Computed values

Sc4CN (No. 10) | r²SCAN | electronic density of states near the Fermi level (within about 0.2 eV): 0.730 states/eV per atom | free-carrier plasma energy averaged over all directions: 2.875 eV | mean ρ0 × λ over crystal directions: 16.50 10⁻¹⁶ Ω m²
Zr2PdAl3 (R-3m) | r²SCAN | electronic density of states near the Fermi level (within about 0.2 eV): 0.869 states/eV per atom
Zr3O (No. 182) | r²SCAN-L | electronic density of states near the Fermi level (within about 0.2 eV): 0.685 states/eV per atom
CoNi3Cu2 (No. 10) | PBEsol | electronic density of states near the Fermi level (within about 0.2 eV): 1.090 states/eV per atom | near-EF spin polarization: -64.07 % | shear modulus (VRH average): 88.15 GPa | isotropic Young's modulus in the Voigt–Reuss–Hill (VRH) scheme: 231.8 GPa | highest spin moment of any atom: 1.675 μB | polycrystalline Poisson's ratio ν (Hill average): 0.315
Ir5CuAl4 (No. 123) | PBEsol | electronic density of states near the Fermi level (within about 0.2 eV): 0.281 states/eV per atom | shear modulus (VRH average): 129.3 GPa | isotropic Young's modulus in the Voigt–Reuss–Hill (VRH) scheme: 330.7 GPa | elastic stiffness constant C11: 402.1 GPa | elastic stiffness constant C12: 171.1 GPa | elastic stiffness constant C13: 177.8 GPa
GeSiC (P3m1) | r²SCAN+SOC | electronic density of states near the Fermi level (within about 0.2 eV): 0.173 states/eV per atom
Sc2Au2C (No. 166) | PBEsol | electronic density of states near the Fermi level (within about 0.2 eV): 0.266 states/eV per atom | shear modulus (VRH average): 42.02 GPa | isotropic Young's modulus in the Voigt–Reuss–Hill (VRH) scheme: 112.9 GPa | elastic stiffness constant C11: 157.7 GPa | elastic stiffness constant C12: 85.31 GPa | elastic stiffness constant C13: 96.14 GPa
Zn2NiCu (No. 123) | LDA | electronic density of states near the Fermi level (within about 0.2 eV): 0.395 states/eV per atom | mean carrier speed at the Fermi energy: 6.857 10⁵ m/s
WRuNi2 (I4/mmm) | r²SCAN+rVV10 | electronic density of states near the Fermi level (within about 0.2 eV): 1.049 states/eV per atom | mean carrier speed at the Fermi energy: 2.526 10⁵ m/s
LaNi3Ag2 (Cmmm), on the lattice of LaNi3Cu2 | HSE06 | electronic density of states near the Fermi level (within about 0.2 eV): 0.335 states/eV per atom
V2Al (No. 63), (010) plane strained biaxially by +2% | AM05 | electronic density of states near the Fermi level (within about 0.2 eV): 0.982 states/eV per atom
HgSn2ZnTe4 (No. 12) | r²SCAN+rVV10 | electronic density of states near the Fermi level (within about 0.2 eV): 0.385 states/eV per atom
ZrV3B4 (No. 25), at the lattice parameters of ZrTa3B4 | PBEsol | electronic density of states near the Fermi level (within about 0.2 eV): 0.441 states/eV per atom
HfZrSe2Te2 (No. 156) | optB88-vdW | electronic density of states near the Fermi level (within about 0.2 eV): 0.167 states/eV per atom | shear modulus (VRH average): 18.48 GPa | isotropic Young's modulus in the Voigt–Reuss–Hill (VRH) scheme: 46.16 GPa | elastic stiffness constant C11: 91.95 GPa | elastic stiffness constant C12: 20.78 GPa | elastic stiffness constant C13: 11.42 GPa
Ti3FeRh2 (No. 123) | WC (remark: doubtful) | electronic density of states near the Fermi level (within about 0.2 eV): 0.902 states/eV per atom
trigonal BaSi2 (P-3m1), at 6 GPa | MS2 | electronic density of states near the Fermi level (within about 0.2 eV): 0.312 states/eV per atom | mean carrier speed at the Fermi energy: 5.982 10⁵ m/s